First-principles data

## monoclinic ZrO$_{2}$ [P2$_{1}$/c], As dopant on a Zr site, charge -1, atom: O with 1 As at 1.86 Å and 2 Zr at 2.13 to 2.14 Å, 1.9 Å from the defect
r2SCAN ΔSCF results
remark: such values missed their lab check
O 1s core-level shift relative to the same site in the perfect crystal: 0.47 eV
O 1s binding energy minus its site-averaged value in the defect-free lattice: 0.24 eV
O 1s BE shift due to initial-state effects, relative to the same lattice site in the pristine bulk: 0.49 eV
final-state term of the O 1s CLS (referenced to the equivalent site in the defect-free bulk): -0.02 eV

## O interstitial in 3:1:1 (In:Ga:Zn) amorphous In-Ga-Zn oxide, at a site where it rests at charge 0 as a peroxide ion, with O bonded to In at 2.16 Å, In at 2.26 Å, In at 2.42 Å, and O bonded to In at 2.23 Å, In at 2.30 Å, In at 2.35 Å, Fermi level at the conduction band minimum, against ½O2
HISS results
remark: a learned potential made the glass; not checked against measurements, and a related check on crystals missed; a single hole may be bound too weakly; one site in one model
formation energy of the defect in the -1 charge state: 0.15 eV

## methylated a-SiO$_{2}$ (SiOCH model) with 2.8 Si-CH$_{3}$ and 1.4 OH per nm², reaction O-H* + SiH2(NEt2)2 → O-SiH2(NEt2)* + HNEt2 (SiH2(NEt2)2 = bis(diethylamino)silane) at a full inhibitor layer of (dimethylamino)trimethylsilane (bound by SiMe3(NMe2) + H* → SiC3H9* + C2H7N; 0.7 per nm²), 1.45 nm² cell
r2SCAN+rVV10 results
remark: not checked against measurements; one patch of a glass that a learned potential made; the slab may have a lower form
reaction energy between isolated reactants and isolated products: -0.35 eV

## pristine Mo(110), reaction ZnEt2 → ZnEt* + Et* (ZnEt2 = diethylzinc) at a full inhibitor layer of (dimethylamino)trimethylsilane (bound by SiMe3(NMe2) → SiC5H14N* + ½ H2; 2.0 per nm²), less one molecule per cell,, 1.54 nm² cell, gas at 10 Pa
transition-state theory on optB88-vdW//r2SCAN+rVV10 results
remark: not checked against measurements; from a constrained structure, not a true saddle; with estimated vibrations
log10 of net reaction events per site per second at 150 °C, disregarding competing reactions: 4.4
log10 of net reaction events per site per second at 250 °C, disregarding competing reactions: 4.3
log10 of net reaction events per site per second at 350 °C, disregarding competing reactions: 4.3

## a shorted capacitor of wurtzite Al0.67Sc0.33N (0001) between RuO2-ended SrRuO3(001) electrodes, 8 cation planes thick, ordered alloy with zigzag chains of the rarer cation, cubic perovskite SrRuO3 strained to fit the film, single domain, at the interface that the polarization points away from
r2SCAN+rVV10 results
remark: not checked against measurements; the electrode is strained by up to 6.2%; an electrode reconstructed; an interface reacted
surface density of contacts between the film's N and the electrode's Ru: 9.6 per nm²
closest N(film)···Ru(electrode) contact: 1.65 Å
average N(film)–Ru(electrode) contact distance: 1.94 Å
surface density of contacts between the film's Al and the electrode's O: 4.8 per nm²
closest Al(film)···O(electrode) contact: 1.78 Å
average Al(film)–O(electrode) contact distance: 1.83 Å

## beta-Si$_{3}$N$_{4}$, interstitial Cr, in the lowest form on its migration path
r²SCAN results
remark: not checked against measurements
V$_{rel}$ (q = +2, E$_{F}$ = VBM): 2.5 Å^3
charge-state +2 relaxation volume, Fermi level pinned to the conduction band edge: 7.1 Å^3

## gas-phase dissociation Ti(OtBu) → Ti + OtBu
CCSD(T)//ωB97X-D3(BJ) results
remark: not checked against measurements; a ground state's spin is unsure; spin-contaminated
BDE at 0 K: 4.23 eV

## trigonal intermetallic Ni$_{2}$Al$_{3}$ [P$\bar{3}$m1], random vacancies on the Al sublattice, 6.0 per 100 lattice sites, or 10% of the Al sites
PBEsol results
typical nearest-neighbor distance d(Ni–Ni): 2.63 Å
typical shortest Ni–Al distance for each Ni atom: 2.39 Å
typical nearest-neighbor distance d(Al–Al): 2.72 Å

## non-crystalline HfO$_{2}$ with 6.7 surface OH groups per square nanometer, reaction O-H* + MoO2Cl2 → O-MoO2Cl* + HCl at a full inhibitor layer of butanethiol (bound by BuSH + OH* → C4H9S* + H2O; 3.3 per nm²), 1.19 nm² cell
HSE06-D3(BJ)//r2SCAN+rVV10 results
remark: not checked against measurements; one patch of a glass that a learned potential made
reaction energy before product desorption, relative to the separated reactants: -0.67 eV
reaction energy between isolated reactants and isolated products: -0.43 eV

## clean InN(11-20), reaction Be (adatom) + In (top layer) → Be (top layer) + In (adatom) (an adatom's exchange into the top layer), 1.40 nm² cell
rev-vdW-DF2//r2SCAN+rVV10 results
remark: not checked against measurements
reaction energy: -2.01 eV
ΔE$_{r}$ (product at best site found): -2.30 eV

## displacement of one H$_{2}$O from [Cu(NO$_{3}$)(H$_{2}$O)$_{3}$] by NO$_{3}$⁻ to yield [Cu(NO$_{3}$)$_{2}$(H$_{2}$O)$_{2}$]⁻ in water, ligand, in any protonation state: nitrate
ωB97M-V/C-PCM//B3LYP-D4 with no outer waters results
remark: the same calculation in ωB97M-V/SMD missed its lab check
log10 of the complex formation constant at 25 °C: 0.9

## 3C-SiC (space group F-43m) doped with 3.0×10²¹ cm⁻³ B occupying 6.25% of the C sites, periodic array of neutral dopants, at the undoped r2SCAN lattice, no spin-orbit coupling
HSE06 on r2SCAN geometries results
remark: not checked against measurements
E$_{VBM}$ − E$_{F}$ (pristine host, rigid bands, equal hole concentration): 0.271 eV
g(E$_{F}$) of the undoped host in the rigid-band model at equal hole concentration: 1.5e+22 per eV per cm³

## gas-phase proton-transfer reaction SiF$_{4}$ + N$_{2}$H$_{4}$ → SiF$_{3}$NHNH$_{2}$ + HF
ωB97X-D3(BJ) results
activation entropy at 298 K and 1 bar relative to the separated reactants on the singlet surface: -147.9 J/(mol K)
ZPVE term in the enthalpy barrier for the singlet channel with respect to infinitely separated reactants: -4.4 kJ/mol

## H-covered Si(110), neutral Sb atom on Si's site, 1.25 nm² cell
r2SCAN+rVV10 results
mean length of the Sb atom's bonds to the host (in the top atomic layer): 2.58 Å
mean length of the Sb atom's bonds to the host (in the second atomic layer): 2.58 Å
mean length of the Sb atom's bonds to the host (in the third atomic layer): 2.57 Å
mean length of the Sb atom's bonds to the host (in the fourth atomic layer): 2.57 Å
mean length of the Sb atom's bonds to the host (in the sixth atomic layer): 2.57 Å
mean length of the Sb atom's bonds to the host (in the top atomic layer, without that site's H): 2.59 Å

## Sn-substituted anatase TiO$_{2}$ (1 Sn on Ti sites per 16 formula units), stress-free
HSE06 on r2SCAN+rVV10 geometries results
remark: the same calculation in r2SCAN+rVV10 missed its lab check; these methods wrongly put other TiO2 phases below rutile
relative energy (rutile = 0): -77.4 meV per formula unit

## native oxide of Co metal (wurtzite CoO(0001) model, 5.7 bridging OH groups per nm²), reaction O-H* + HfCl4 → O-HfCl3* + HCl, 1.40 nm² cell, gas at 10 Pa
transition-state theory on optB88-vdW//r2SCAN+rVV10 results
remark: r2SCAN+rVV10 missed its lab check on sticking probabilities; other bonds change too; the products lie above the transition state; the saddle covers only an earlier part of the step; the saddle covers only part of the step; this method nearly closes the oxide's gap; with estimated vibrations
log10 of the reactive uptake coefficient at 250 °C: 0.0

## gas-phase dissociative ionization e⁻ + AlHPh → AlPh⁺ + H + 2 e⁻
B2GP-PLYP-D3(BJ)//ωB97X-D3(BJ) results
remark: not checked against measurements
thermodynamic threshold (T = 0 K): 9.42 eV

## diamond cubic Si [Fd$\bar{3}$m], pair made of a substitutional Zn impurity and interstitial F, charge -1, atom: F with 1 Si at 1.63 Å and 1 Zn at 2.06 Å, part of the defect
r2SCAN ΔSCF results
remark: such values missed their lab check, which had only other elements; one k-point can split like atoms by about 0.3 eV
F 1s XPS chemical shift vs. interstitial F (q = +1): -2.32 eV
F 1s BE shift due to initial-state effects, relative to the F_i defect at q = +1: -2.37 eV
final-state screening term in ΔE$_{B}$(F 1s) relative to F_i(q = +1): 0.05 eV

## clean ruthenium (0001) surface, ordered monolayer of the carboxylic acid C13H23F3O2 (R-COOH → RCOO* + ½ H2, R = 12,12,12-trifluorododecyl), 4.54 molecules per nm², 2 per cell
rev-vdW-DF2 results
remark: this kind of calculation missed its lab check; such tilts were far too large
average cant angle of the tails, measured from the surface normal: 37.5 °

## amorphous InGaZnO4, O atom (bonded to 1 In, 1 Ga and 1 Zn; 2.74 Å from the defect) at an O vacancy (charge +2; the missing O was bonded to 1 In and 2 Ga; nearest metals In at 2.1 Å, Ga at 2.6 Å, Ga at 2.7 Å, Ga at 2.8 Å and Zn at 3.0 Å)
HSE06 on r2SCAN geometries results
remark: such values missed their lab check; a learned potential made the glass; includes a lasting rearrangement of the glass
¹⁷O QCC (C_Q): 6.16 MHz

## rutile TiO$_{2}$ with 2 Y_Ti and 1 V_O per 8-f.u. cell, lowest arrangement found, (001) film at 0% biaxial strain, space group Imm2, the ideal rutile cell's axes a ≤ b
PBEsol results
remark: not checked against measurements; undoped rutile TiO2 comes out much too soft; includes local shifts around the defects
average polar displacement of Ti along a: 0.083 Å
average b-axis polar displacement of titanium atoms: 0.083 Å
average polar shift of Ti in the c direction: 0.000 Å
P$_{ionic}$ from formal oxidation states: 10.3 μC cm⁻²

## gas-phase dissociative electron attachment e⁻ + EtPO3H2 → PO(OH)2 + C2H5⁻, parent molecule: ethylphosphonic acid
r2SCAN-D4//ωB97X-D3(BJ) results
remark: not checked against measurements
thermodynamic threshold (T = 0 K): 3.92 eV

## clean CoSi$_{2}$(111) surface with Si–Co–Si trilayer termination, C atom (bonded to 3 H and C; one of 6 alike) of intact adsorbed SiH2(NHtBu)2, coverage 0.91 per nm²
r2SCAN ΔSCF on r2SCAN+rVV10 geometries results
remark: not checked against measurements; at best metastable, as a reacted form is lower
core-level C 1s binding-energy shift (relative to C bonded to 3 H and C in gaseous SiH2(NHtBu)2, after adding the adsorbate-free surface's work function): -0.38 eV
initial-state part of the C 1s shift (relative to C bonded to 3 H and C in gaseous SiH2(NHtBu)2, after adding the adsorbate-free surface's work function): 1.36 eV
final-state (screening) part of the C 1s shift (relative to C bonded to 3 H and C in gaseous SiH2(NHtBu)2, after adding the adsorbate-free surface's work function): -1.74 eV

## non-crystalline In–Ga–Zn oxide with [In]:[Ga]:[Zn] = 1:3:6, O atom (bonded to 2 Ga and 1 Zn; 2.98 Å from the defect) at an O vacancy (charge 0; the missing O was bonded to 1 Ga and 3 Zn; nearest metals Zn at 1.5 Å, Ga at 1.5 Å, Zn at 2.0 Å, Zn at 2.3 Å and Zn at 3.4 Å)
HSE06 on r2SCAN geometries results
remark: such values missed their lab check; a learned potential made the glass
¹⁷O QCC (C_Q): 5.14 MHz

## gas-phase reaction TaCl → Ta + Cl
ωB97M(2)//PBE0-D3(BJ) results
remark: spin-orbit coupling is treated only roughly; a ground state's spin is unsure; the program warned about an electronic state
DH_298 (bond dissociation enthalpy): 406.9 kJ/mol

## acid ionization [SnCl$_{2}$(OH)$_{2}$(H$_{2}$O)$_{2}$](aq) ⇌ H⁺(aq) + [SnCl$_{2}$(OH)$_{3}$(H$_{2}$O)]⁻(aq)
r2SCAN-D4/SMD//B3LYP-D4 with no outer waters and a literature proton hydration energy results
remark: the same calculation in ωB97M-V/SMD missed its lab check; the method's mean absolute error on like measurements is 4.0 log units
acid dissociation constant (pKa) at 25 °C: 1.5

## wurtzite ZnO [P6$_{3}$mc], pair made of a Sn dopant on a Zn site and a missing Zn atom, charge +2, spin 1, about Cs symmetry, nucleus: O with 3 Zn at 2.00 to 2.02 Å, with the most spin, mean of 2 alike
HSE06 results
oxygen-17 hyperfine interaction tensor eigenvalue closest to zero: 36.9 MHz
¹⁷O HFC principal value A$_{ii}$ (second largest in magnitude): 37.1 MHz
¹⁷O principal hyperfine coupling constant (largest in magnitude): -154 MHz
core-polarisation term of the isotropic ¹⁷O HFCC: 55.0 MHz

## ZB InP, missing In atom, net spin 1 μB at charge -2 and 0 μB at charge -3
r²SCAN results
remark: from an extrapolated curve; such values missed their lab check
E(q = -2, R$_{eq}$ of q = -3) − E(q = -2, R$_{eq}$ of q = -2): 0.16 eV
Huang–Rhys factor in charge state -2, starting from the geometry of charge state -3: 15

## gas-phase reaction VO(OH)3 → VO(OH)2 + OH
a collision-limit estimate on PBE0-D3(BJ) results
remark: not checked against measurements
common logarithm of an upper bound on the high-pressure-limit rate constant in s⁻¹ at 200 °C: -23.3
common logarithm of an upper bound on the high-pressure-limit rate constant in s⁻¹ at 300 °C: -16.0
common logarithm of an upper bound on the high-pressure-limit rate constant in s⁻¹ at 400 °C: -10.9

## hexagonal molybdenum carbide (MoC) [P$\bar{6}$m2], bound H–vacancy pair, with the vacancy on the Mo site,, H next to 1 C, including the vacancy's formation, H taken from H2 gas, removed Mo referred to the pure element
r²SCAN results
remark: not checked against measurements
E$_{sol}$ (no ZPE): 5.57 eV
dissolution energy including zero-point vibrational energy: 5.69 eV

## perovskite phase of CaHfO$_{3}$, (001) film at -3% biaxial strain, space group P21/m, pseudocubic axes a ≤ b
PBEsol results
remark: not checked against measurements
cell parameter a: 3.855 Å
b: 3.855 Å
unit cell parameter c: 4.060 Å
cell volume per formula unit: 60.30 Å^3
⟨B–X–B⟩ angle (B = octahedral cation, X = bridging anion): 144.1 °
maximum absolute deviation of the lattice angles α, β, γ from 90°: 1.9 °

## deposition reaction Mo(C$_{6}$H$_{6}$)$_{2}$ + 2 SiCl$_{4}$ + 4 H$_{2}$ → MoSi$_{2}$ + 2 C$_{6}$H$_{6}$ + 8 HCl (solid MoSi$_{2}$, all other species gaseous)
ωB97M(2) with measured sublimation enthalpies and rev-vdW-DF2's formation energy of the solid results
remark: the same calculation in ωB97M-V missed its lab check
reaction enthalpy at 298 K: 3.20 eV